Computed values

Ti4HfC4 in I4/m was studied in GGA-PBEsol, where its mean density of states in a window of roughly ±0.2 eV centred on EF equals 0.276 states/eV per atom.
tetragonal Co3Mn4Ni in P4/mmm was studied in GGA-PBEsol, where its lowest optical phonon frequency at Γ (imaginary shown as negative) equals 111.9 cm^-1.
Within r2SCAN meta-GGA, rhombohedral CdPb3Se3Te in R3m (remark: without LO-TO splitting) is found to have a top zone-centre optical mode of 174 cm^-1.
Within r2SCAN meta-GGA, ZrWN2 in P-6 is found to have a ΔEf of -1.14 eV/atom.
Within HISS, tetragonal AlNi2Rh in P4/mmm (fixed Pt2RhAl cell) is found to have a magnetic moment of 0.52 Bohr magnetons per atom.
Within r2SCAN meta-GGA, monoclinic Cu3Sn4 in C2/m is found to have a bulk elastic modulus of 81 GPa.
Sc6InBi2S3 in C2/m was studied in HSE06 hybrid DFT, where its mean density of states in a window of roughly ±0.4 eV centred on EF equals 0.449 states/eV per atom.
In2Al2NSb3 in Pmm2 was studied in DFT-LDA, where its ΔEf equals -0.05 eV/atom.
monoclinic Cs2Pb2Se4Sr in C2/m (biaxial ε∥ = -1%, (001) plane) was studied in r2SCAN meta-GGA (remark: without LO-TO splitting), where its top zone-centre optical mode equals 179 cm^-1.
Within LAK, ullmannite-type IrSbSe is found to have a computed smallest direct gap of 1.833 eV.
monoclinic C2NbTa2 in C2/c was studied in GGA-PBEsol, where its atomic volume equals 12.7 Å³ per atom.
Within GGA-PBEsol, CoGe2 in I4/mcm is found to have a c-axis resistivity–mean free path product of 16.27 10⁻¹⁶ Ω m².
Within PET-OMAD-S (machine-learned potential), tetragonal LaSbSc in I4/mmm is found to have a ΔEf of -0.88 eV/atom.
tetragonal Al3CuP2Se2 in P-4m2 was studied in r²SCAN+rVV10, where its atomic volume equals 20.9 Å³ per atom.
Within optPBE-vdW, CsMgAgSe2 in Cmme is found to have an atomic volume of 31.1 Å³ per atom.
Mn5Os in Cmmm was studied in GGA-PBEsol (remark: doubtful), where its ΔEf equals 0.00 eV/atom.